PBEsol on HSE06 geometries predicts that Ni on Ti's site in anatase TiO2 (I41/amd) (charge -2, spin 1, about D2d symmetry, nucleus: Ni with 6 O at 2.01 to 2.09 Å, part of the defect and with the most spin) (remark: not checked against measurements) has a quadrupole coupling eQVzz/h of ⁶¹Ni of -0.13 MHz.

r²SCAN on HSE06 geometries gives a $\mathrm{Ni_{Hf}}$ center in hafnon (HfO$_4$Si) (charge 0, spin 1, about C1 symmetry, nucleus: Ni with 6 O at 2.02 to 2.21 Å, part of the defect and with the most spin) (remark: not checked against measurements) a quadrupole coupling eQVzz/h of ⁶¹Ni of 8.61 MHz.